At the PET-OMat-S (machine-learned potential) level, VNbCN (No. 156) (+3% equibiaxial strain in (11-20)) shows an E(ε) − E(0) of 30.05 meV/atom and a mean in-plane normal stress in the tension-positive convention of 15.49 GPa.
According to SevenNet-0 (machine-learned potential), Mn3RhN (No. 221) (+1.2% equibiaxial strain in (001)) has an E(ε) − E(0) of 1.460 meV/atom and a mean in-plane normal stress in the tension-positive convention of 1.758 GPa.
At the LAK level, ordered Ta0.5Nb0.5P (No. 44) (sheared by +3% between the [010] and [001] axes) shows an E(ε) − E(0) of 4.656 meV/atom and a τ of 3.185 GPa.
At the PET-MAD-S 1.6 (machine-learned potential) level, TiNbCuAl5 (No. 123) (+1% equibiaxial strain in (001)) shows an E(ε) − E(0) of 2.452 meV/atom and a mean in-plane normal stress in the tension-positive convention of 2.510 GPa.
According to PET-OMat-S (machine-learned potential), chalcopyrite copper indium sulfide (-1% equibiaxial strain in (100)) has an E(ε) − E(0) of 0.956 meV/atom and a mean in-plane normal stress in the tension-positive convention of -0.694 GPa.
According to GGA-PBEsol, Li2HfMoO6 (No. 146) ([0001] axis strained by -1.5%, remaining dimensions unchanged) has an E(ε) − E(0) of 2.120 meV/atom and a uniaxial stress (tension positive) of -3.730 GPa.
At the GGA-PBE level, zinc-blende InAs (F-43m) (-3% biaxial strain in the (001) plane, other dimensions held) (remark: doubtful: it includes the strain energy of another functional's geometry) shows an E(ε) − E(0) of 49.92 meV/atom.
At the GGA-PBEsol level, RuIn3 (P42/mnm) (+3% uniaxial strain along [001], other dimensions held) shows an E(ε) − E(0) of 7.203 meV/atom and a uniaxial stress (tension positive) of 3.475 GPa.
At the PET-OMAD-S (machine-learned potential) level, copper indium telluride (CuInTe2) (No. 160) (-0.8% equibiaxial strain in (0001)) shows an E(ε) − E(0) of 1.193 meV/atom and a mean in-plane normal stress in the tension-positive convention of -0.796 GPa.
At the SevenNet-l3i5 (machine-learned potential) level, ordered K0.5Li0.5TaO3 (No. 146) (-0.75% equibiaxial strain in (0001)) shows an E(ε) − E(0) of 0.716 meV/atom and a mean in-plane normal stress in the tension-positive convention of -1.171 GPa.
According to Tersoff (force field), ordered Si0.5Ge0.5 (No. 6) (+0.8% axial strain in the [010] direction) has an E(ε) − E(0) of 0.631 meV/atom and a uniaxial stress (tension positive) of 1.172 GPa.
According to GGA-PBEsol, Y2ScInN4 (Cm) (+2% biaxial strain in the (001) plane) has an E(ε) − E(0) of 9.930 meV/atom and a mean in-plane normal stress in the tension-positive convention of 5.451 GPa.
According to GGA-PBE, an isolated sheet of germanium selenide (GeSe) (under an in-plane biaxial strain of +2.25%) has an E(ε) − E(0) of 4.639 meV/atom and an average in-plane stress σ2D (+ tensile, − compressive) of 0.596 N/m.
According to GGA-PBEsol, 3R-CuRhO2 (sheared by +2.25% between the [0001] and [1-100] axes) has an E(ε) − E(0) of 0.489 meV/atom and a τ of 0.604 GPa.
At the optB88-vdW level, ordered Hf0.75Ti0.25Se2 (No. 12) (sheared by +1.5% between the [100] and [010] axes) shows an E(ε) − E(0) of 0.201 meV/atom and a τ of 0.173 GPa.
At the GGA-PBE level, LuLaIr6B4 (No. 191) (-3% axial strain in the [0001] direction) (remark: doubtful) shows an E(ε) − E(0) of 7.303 meV/atom.